DFT results

Compound	System	Theory	Remark	Thermochemical onset at 0 K [eV]
the gas-phase dissociative ionization e⁻ + SiCl2(SMe) → SiCl(SMe)⁺ + Cl + 2 e⁻	-	B2GP-PLYP-D3(BJ)//ωB97X-D3(BJ)	not checked against measurements	11.49
the gas-phase dissociative electron attachment e⁻ + TaCl3(NH2) → TaCl2(NH2)⁻ + Cl	-	CCSD(T)//ωB97X-D3(BJ)	not checked against measurements; a ground state's spin is unsure	3.38
process e⁻ + Ta(SH)$_{2}$ → Ta(SH) + SH⁻ (dissociative attachment, gas phase)	-	B2GP-PLYP-D3(BJ)//ωB97X-D3(BJ)	not checked against measurements; a ground state's spin is unsure; spin-contaminated	1.87
dissociative ionization of gaseous Pt(CO)$_{2}$(PH$_{3}$) by electron impact to give Pt(CO)(PH$_{3}$) + CO⁺ + 2 e⁻	-	B2GP-PLYP-D3(BJ)//ωB97X-D3(BJ)	not checked against measurements	15.08
gas-phase dissociative ionization e⁻ + GeH3(SMe) → GeH3 + SMe⁺ + 2 e⁻	-	PBE0-D3(BJ)//ωB97X-D3(BJ)	not checked against measurements	12.21
gas-phase ion-pair formation e⁻ + HfCp2Me2 → HfCp2Me⁺ + CH3⁻ + e⁻	-	PBE0-D3(BJ)//ωB97X-D3(BJ)	not checked against measurements	8.46
the gas-phase dissociative electron attachment e⁻ + SbHF2 → SbHF + F⁻	-	ωB97M-V//ωB97X-D3(BJ)	not checked against measurements	1.27
dissociative electron attachment to gas-phase SeF yielding F⁻ and Se	-	PBE0-D3(BJ)//ωB97X-D3(BJ)	not checked against measurements	0.17
the gas-phase dissociative electron attachment e⁻ + TaEtCl4 → TaCl4 + C2H5⁻	-	B2GP-PLYP-D3(BJ)//ωB97X-D3(BJ)	not checked against measurements	2.66
the gas-phase dissociative ionization e⁻ + Cl2O → ClO + Cl⁺ + 2 e⁻	-	PBE0-D3(BJ)//ωB97X-D3(BJ)	not checked against measurements	14.32
gas-phase ion-pair formation e⁻ + AlH(NEtMe) → AlH⁻ + NEtMe⁺ (rearranged) + e⁻	-	ωB97M-V//ωB97X-D3(BJ)	not checked against measurements	7.40
gas-phase dissociative ionization e⁻ + CoCl2(NHMe2) → CoCl(NHMe2) + Cl⁺ + 2 e⁻	-	B2GP-PLYP-D3(BJ)//ωB97X-D3(BJ)	not checked against measurements; spin-contaminated	16.41
gas-phase ion-pair dissociation e⁻ + ZrOI2 → ZrI2⁺ + O⁻ + e⁻	-	PBE0-D3(BJ)//ωB97X-D3(BJ)	not checked against measurements	13.02
the gas-phase dissociative electron attachment e⁻ + RuCl3(NH2) → RuCl3⁻ + NH2	-	PBE0-D3(BJ)//ωB97X-D3(BJ)	not checked against measurements	-1.19
gas-phase dissociative electron attachment e⁻ + (SiMe2OMe)2O → CH3OSi(CH3)2OSi(CH3)2OCH2 + H⁻	parent molecule: 1,3-dimethoxytetramethyldisiloxane	r2SCAN-D4//ωB97X-D3(BJ)	not checked against measurements	3.17
the gas-phase dissociative electron attachment e⁻ + SnMe2(NMe2) → SnMe(NMe2)⁻ + CH3	-	B2GP-PLYP-D3(BJ)//ωB97X-D3(BJ)	not checked against measurements	0.73
gas-phase dissociative electron attachment e⁻ + SnH3(NMe2) → SnH2(NMe2) + H⁻	-	B2GP-PLYP-D3(BJ)//ωB97X-D3(BJ)	not checked against measurements	2.38
gas-phase dissociative ionization e⁻ + FeCp(SiH3)(CO)2 → FeCp(CO)2⁺ + SiH3 + 2 e⁻	-	r2SCAN-D4//ωB97X-D3(BJ)	not checked against measurements; the double hybrid and the other functionals disagree	9.92
dissociative attachment process e + AlHF$_{2}$ → F + AlHF⁻ in the gas phase	-	B2GP-PLYP-D3(BJ)//ωB97X-D3(BJ)	not checked against measurements	5.54
the gas-phase dissociative ionization e⁻ + CrOCl3 → CrCl3⁺ + O + 2 e⁻	-	r2SCAN-D4//ωB97X-D3(BJ)	not checked against measurements	14.44
the gas-phase dissociative electron attachment e⁻ + GeHMe2Cl → GeHMe2⁻ + Cl	-	ωB97M-V//ωB97X-D3(BJ)	not checked against measurements	3.11
the gas-phase dissociative electron attachment e⁻ + SiH2Me2 → SiHMe2⁻ + H	-	r2SCAN-D4//ωB97X-D3(BJ)	not checked against measurements	3.00
process e⁻ + TaO(OH)$_{2}$ → TaO(OH) + OH⁻ (dissociative attachment, gas phase)	-	B2GP-PLYP-D3(BJ)//ωB97X-D3(BJ)	not checked against measurements	3.87
process e⁻ + MgF(NH$_{2}$) → MgF + NH$_{2}$⁻ (dissociative attachment, gas phase)	-	r2SCAN-D4//ωB97X-D3(BJ)	not checked against measurements	2.76
gas-phase ion-pair formation e⁻ + Cu(OEt) → Cu⁻ + OEt⁺ (rearranged) + e⁻	-	ωB97M-V//ωB97X-D3(BJ)	not checked against measurements	7.67
the gas-phase dissociative electron attachment e⁻ + MoCpBr2 → MoCpBr⁻ + Br	-	r2SCAN-D4//ωB97X-D3(BJ)	not checked against measurements	2.71
gas-phase ion-pair dissociation e⁻ + PtOBr → PtO⁺ + Br⁻ + e⁻	-	r2SCAN-D4//ωB97X-D3(BJ)	not checked against measurements; a ground state's spin is unsure	9.78
process e⁻ + CuF(OH) → CuF + OH⁻ (dissociative attachment, gas phase)	-	r2SCAN-D4//ωB97X-D3(BJ)	not checked against measurements; the double hybrid and the other functionals disagree	1.70
the gas-phase ion-pair formation e⁻ + SiHF2Cl → SiHF2⁺ + Cl⁻ + e⁻	-	ωB97M-V//ωB97X-D3(BJ)	not checked against measurements	9.75
process e⁻ + Mg(NCO)$_{2}$ → Mg(NCO) + NCO⁻ (dissociative attachment, gas phase)	-	B2GP-PLYP-D3(BJ)//ωB97X-D3(BJ)	not checked against measurements	1.22
gas-phase ion-pair formation e⁻ + Hf(NMe2)2(OMe) → Hf(NMe2)2⁺ + OCH3⁻ + e⁻	-	PBE0-D3(BJ)//ωB97X-D3(BJ)	not checked against measurements	9.14
dissociative attachment process e + SiHFCl → Cl + SiHF⁻ in the gas phase	-	PBE0-D3(BJ)//ωB97X-D3(BJ)	not checked against measurements	2.69